First-principles data

r2SCAN gives the recoil ejection of Br from the surface of initially clean Al(110) with 17.8 Br atoms added per nm² (kick along the outward normal to the Br atom, which has 1 Br-Al bond to the surface and is outermost, 0.90 nm² cell at 0 K) a Br–Al bond length to the surface before the recoil of 2.27 Å, a net Bader charge of the kicked bromine atom prior to recoil of -0.73 e and a mean Bader charge ⟨q_Al⟩ of its bonding partners before the recoil of 2.27 e.